First-principles data

a 3-atom Mo cluster on bare TiN(111), ending in Ti, lowest form found, unreacted with the surface; PBEsol (remark: the same calculation in r2SCAN+rVV10 missed its lab check; includes a change of the slab's own moment; the slab's magnetism may be an artefact); energy per metal atom referenced to the bulk phase of the metal 1.22 eV; E_b/n relative to isolated gas-phase atoms (positive = bound) 5.90 eV
Ir3 cluster on a (101)-oriented α-cristobalite SiO2 substrate with a surface density of 4.9 Si-H/nm², lowest form found, including any reaction with the surface; r2SCAN+rVV10 (remark: this method missed its lab check; it reacts with the surface, and a lower structure may well be missing); energy per metal atom referenced to the bulk phase of the metal 2.53 eV; E_b/n relative to isolated gas-phase atoms (positive = bound) 5.04 eV
2-atom Ni cluster on H-passivated Si(111) with one H per surface Si atom, lowest form found, including any reaction with the surface; PBEsol (remark: the same calculation in r2SCAN+rVV10 missed its lab check; it reacts with the surface, and a lower structure may well be missing); energy per metal atom referenced to the bulk phase of the metal 0.72 eV; E_b/n relative to isolated gas-phase atoms (positive = bound) 4.74 eV
clean m-HfO2(-111) surface with an adsorbed Fe_2 cluster, lowest form found, unreacted with the surface; PBEsol (remark: the same calculation in r2SCAN+rVV10 missed its lab check); energy per metal atom referenced to the bulk phase of the metal 2.64 eV; E_b/n relative to isolated gas-phase atoms (positive = bound) 3.02 eV